DFT results

Ca2MgCu2 (P-3m1) was studied in DFT-r2SCAN, where its DOS within ~0.4 eV of EF equals 0.630 states/eV per atom.
Within r²SCAN+rVV10, silicon at the germanium position (site 4 of 4) in Y3Fe2Ge7 (P2/m) (1 of 14 replaced) is found to have a DOS within ~0.4 eV of EF of 0.531 states/eV per atom.